DFT results

bare Cu(111), reaction Ru(EtCp)2 → Ru(EtCp)* + EtCp* (Ru(EtCp)2 = bis(ethylcyclopentadienyl)ruthenium) at a full inhibitor layer of imidazole (bound by imidazole → C3H3N2* + ½ H2; 6.1 per nm²), 1.48 nm² cell, gas at 10 Pa / transition-state theory on optB88-vdW//r2SCAN+rVV10 (remark: not checked against measurements; a surface atom is drawn up, over an unknown barrier; from a constrained structure, not a true saddle; with estimated vibrations) / Arrhenius activation energy E_a with the adsorbed state as initial state, T = 250 °C: 4.13 eV / log10 of the forward rate constant from the adsorbed state (s⁻¹) at 250 °C: -25.9 / log10 of the reactive uptake coefficient at 250 °C: -37.1